According to r2SCAN+U+rVV10, Li2NiO3 in C2/m has a bulk elastic modulus of 138 GPa.